crystal; symmetry; case; method; remark; result
BaZrN2O8; P-3m1; -; mBJ; doubtful; electron effective mass 1.02 m_e
SnGeSi4; P3m1; -; PET-OMAD-S (machine-learned potential); -; "shear modulus (Hill average) 35.93 GPa; Young's modulus (Hill average) 92.40 GPa; elastic constant C11 125.5 GPa; elastic constant C12 46.97 GPa; elastic constant C13 41.20 GPa; elastic constant C33 137.8 GPa"
InSn; C2/m; constrained to the AgIn lattice; DFT-r2SCAN; -; "density of states within about 0.2 eV of the Fermi level 0.439 states/eV per atom; mean Fermi velocity 15.27 10⁵ m/s"
PdAg; P4/nmm; m/n superlattice, m = 4, n = 4; HSE12s; -; density of states within about 0.4 eV of the Fermi level 0.652 states/eV per atom